| compound | case | method | remark | In 1s BE shift (initial state only) vs. mean In BE of the defect-free film [eV] | initial-state In 1s core-level binding energy shift relative to the same atom in the defect-free structure [eV] |
|---|---|---|---|---|---|
| amorphous oxide of In and Ga in the atomic ratio 3:1 | In atom (bonded to 6 O; 3.12 Å from the defect) at interstitial H (charge -1; as H on metal; nearest metals In at 1.8 Å, In at 1.9 Å, In at 3.0 Å, In at 3.1 Å and In at 3.1 Å) | r²SCAN | not checked against measurements; a learned potential made the glass; usually not the lowest form at this charge; without the cell's charged background, about 0.2 eV higher per unit of positive charge; with the core hole its sign may differ | 0.30 | 0.07 |